When aqueous [Ru(C2H4NO2)2(H2O)2] (octahedral, singlet, ligand bound by 2 amine N and 2 carboxyl O; ligand, in any protonation state: glycinate) is calculated with ωB97M-V/SMD//B3LYP-D4 with no outer waters, the HOMO energy is -7.423 eV, the LUMO energy (may be a diffuse state) is 0.643 eV, the continuum solvation energy is -261.1 kJ/mol and the dipole moment is 21.65 D.